DD-PBE0 on HSE06 geometries gives cobalt replacing titanium in tetragonal strontium titanate [I4/mcm, #140] (charge +1, spin 1, about C1 symmetry, nucleus: Co with 6 O at 1.75 to 1.99 Å, part of the defect and with the most spin) (remark: not checked against measurements; a lower, rearranged state exists; some of the distortion may be the host's own) a quadrupolar coupling constant C_Q of ⁵⁹Co of 72.5 MHz.